DFT results

r2SCAN+SOC gives Sr₄Hf₃ZrO₁₂ in P1̄ a valence spin splitting of 0.00 meV, a valence spin splitting coefficient α of 0.00 eV Å, a conduction split off energy of 0.17 eV, a conduction spin splitting of 0.00 meV and a conduction spin splitting coefficient α of 0.00 eV Å.
r2SCAN+SOC predicts that AgInSnS₄ in Imma has a valence spin splitting of 0.00 meV, a valence spin splitting coefficient α of 0.00 eV Å, a conduction spin splitting of 0.00 meV and a conduction spin splitting coefficient α of 0.00 eV Å.
r2SCAN+SOC gives Y(OH)Se in P2₁/m a valence spin splitting of 0.00 meV, a valence spin splitting coefficient α of 0.00 eV Å, a conduction spin splitting of 0.00 meV and a conduction spin splitting coefficient α of 0.00 eV Å.
r2SCAN+SOC gives BaGa₂SnS₆ in C2/c a valence spin splitting of 0.00 meV, a valence spin splitting coefficient α of 0.00 eV Å, a conduction spin splitting of 0.00 meV and a conduction spin splitting coefficient α of 0.00 eV Å.
r2SCAN+SOC predicts that Mg2NF in R-3m has a valence spin splitting of 0.00 meV, a valence spin splitting coefficient α of 0.00 eV Å, a conduction spin splitting of 0.00 meV and a conduction spin splitting coefficient α of 0.00 eV Å.
r2SCAN+SOC predicts that PbMo2O5(SeO3)2 in P-1 has a valence spin splitting of 0.00 meV, a valence spin splitting coefficient α of 0.00 eV Å, a conduction spin splitting of 0.00 meV and a conduction spin splitting coefficient α of 0.00 eV Å.
r2SCAN+SOC gives Sr₂AgBiS₄ in P2/m a valence spin splitting of 0.00 meV, a valence spin splitting coefficient α of 0.00 eV Å, a conduction spin splitting of 0.00 meV and a conduction spin splitting coefficient α of 0.00 eV Å.
r2SCAN+SOC predicts that Rb₂ZnGeSe₄ in I4̄2m has a valence spin splitting of 0.00 meV and a conduction spin splitting of 0.00 meV.
r2SCAN+SOC predicts that MgInBr3 in Pnma has a valence spin splitting of 0.00 meV, a valence spin splitting coefficient α of 0.00 eV Å, a conduction spin splitting of 0.00 meV and a conduction spin splitting coefficient α of 0.00 eV Å.
r2SCAN+SOC gives Ba2ZnS2F2 in P-4m2 a valence spin splitting of 0.00 meV and a conduction spin splitting of 0.00 meV.
r2SCAN+SOC gives RbMgAlH6 in Imma a valence spin splitting of 0.00 meV, a valence spin splitting coefficient α of 0.00 eV Å, a conduction spin splitting of 0.00 meV and a conduction spin splitting coefficient α of 0.00 eV Å.
r2SCAN+SOC predicts that Y2GeSe4 in Fd-3m has a valence spin splitting of 0.00 meV, a valence spin splitting coefficient α of 0.00 eV Å, a conduction spin splitting of 0.00 meV and a conduction spin splitting coefficient α of 0.00 eV Å.
r2SCAN+SOC predicts that C₁₂H₁₅BrN₂O₂ in P2₁/m has a valence spin splitting of 0.00 meV, a valence spin splitting coefficient α of 0.00 eV Å, a conduction spin splitting of 0.00 meV and a conduction spin splitting coefficient α of 0.00 eV Å.
r2SCAN+SOC predicts that Cd(NO₃)(OH)·H₂O in Pbca has a valence spin splitting of 0.00 meV, a valence spin splitting coefficient α of 0.00 eV Å, a conduction spin splitting of 0.00 meV and a conduction spin splitting coefficient α of 0.00 eV Å.
r2SCAN+SOC gives K2Au(HF2)F4 in P-1 a valence spin splitting of 0.00 meV, a valence spin splitting coefficient α of 0.00 eV Å, a conduction spin splitting of 0.00 meV and a conduction spin splitting coefficient α of 0.00 eV Å.
r2SCAN+SOC predicts that C15H17F2NO2 in P21 has a valence spin splitting of 0.00 meV and a conduction spin splitting of 0.00 meV.